Calculated properties

formula	symmetry	theory	result	lab value
KO<sub>13</sub>Ta<sub>5</sub>	Pbcm, orthorhombic	r2SCAN	occupation n_3p per K atom 6.0; occupied K 3p band centre relative to the VBM -10.96 eV; occupation n_5d per Ta atom 2.3; occupied Ta 5d band centre relative to the VBM -3.64 eV; occupation n_2p per O atom 4.9; occupied O 2p band centre relative to the VBM -2.32 eV	-
MoO<sub>2</sub>V	Pc, monoclinic	r2SCAN+U	abs(C<sub>Q</sub>) for Mo 8.13 MHz; highest Mo NQR frequency 2.43 MHz	-
Cs6ZnS4	P63mc	r2SCAN + SOC	spin splitting of the valence band 0.00 meV; conduction-band spin splitting 0.00 meV	-
BaGa<sub>2</sub>Se<sub>6</sub>Sn	C2/c, monoclinic	HSE06	calculated E<sub>g</sub>^dir 1.53 eV; calculated E<sub>gap</sub> with SO coupling 1.41 eV; calculated direct gap E<sub>g</sub>,dir with spin-orbit coupling included 1.41 eV	BaGa2Se6Sn (trigonal, R3): band gap 1.95 eV
Tl2AgGdI6	P-3	r2SCAN+rVV10	first-neighbor distance r(Ag–I) 3.03 angstrom; first-neighbor distance r(Gd–I) 3.06 angstrom; first-neighbor distance r(Tl–I) 3.49 angstrom	-
Sc<sub>2</sub>ZnZr<sub>2</sub>	I4/mmm, tetragonal	r2SCAN	net magnetic moment μ 0.00 μ_B/atom	-
nickel pyrovanadate (Ni<sub>2</sub>V<sub>2</sub>O<sub>7</sub>)	C2/m, monoclinic	r2SCAN+U	mean local plus induced spin moment per Ni atom 2 μ_B	-
CaPdAs	P-6m2	r2SCAN	N_3d(E<sub>F</sub>) of Ca in states/(eV·Ca atom) 0.21; N_4d(E<sub>F</sub>) of Pd in states/(eV·Pd atom) 0.33; N_4s(E<sub>F</sub>) of As in states/(eV·As atom) 0.020; N_4p(E<sub>F</sub>) of As in states/(eV·As atom) 0.64	-